Calculated properties

Task: estimate the GGA-PBEsol result for ZrIr2In [#225].
Answer: density of states within about 0.2 eV of the Fermi level 0.968 states/eV per atom and mean Fermi velocity 3.046 10⁵ m/s

Task: estimate the LDA result for VClBr3 [Pmn21].
Answer: density of states within about 0.2 eV of the Fermi level 0.885 states/eV per atom, spin polarisation near the Fermi level 100 % and largest spin moment on one atom 1.091 μB

Q: What does HSE give for TaWMoC3 [R3]?
A: The volume is 10.6 Å³/atom.

Task: estimate the r²SCAN result for ordered In0.25Al0.75Sb0.5As0.5 [#8] (biaxial ε∥ = +0.8%, (010) plane) (remark: without LO-TO splitting).
Answer: top optical phonon 347 cm-1

Q: What does GGA-PBEsol give for Li2CdSiSe2STe [Cm] (+1.6% biaxial strain in the (001) plane) (remark: without LO-TO splitting)?
A: The top optical phonon is 481 cm-1.

Task: estimate the LDA result for TaMnFeSn [#216].
Answer: energy of formation -0.19 eV/atom

Q: What does r²SCAN give for Ti4ZnInO2 [P-6m2]?
A: The energy of formation is -1.43 eV/atom.

Q: What does TASK give for ordered BaS0.5Se0.5 [#123]?
A: The theoretical band gap is 3.53 eV.

Q: What does GGA-PBEsol give for ZrWSi [#62]?
A: The volume is 16.5 Å³/atom.

Q: What does HSE give for Cu2TeF6 [#162]?
A: The theoretical smallest direct gap is 2.736 eV.

Task: estimate the GGA-PBEsol result for CaNi3B [#99].
Answer: theoretical band gap 0.00 eV

Q: What does GGA-PBEsol give for Sc3CoCu2 [#10]?
A: The lattice constant a is 4.520 Å, the lattice constant b is 3.134 Å, the lattice constant c is 7.083 Å, the density is 5.599 g/cm³, the mean distance to the nearest neighbour is 2.695 Å and the mean distance from Co to its 8 nearest neighbours is 2.701 Å.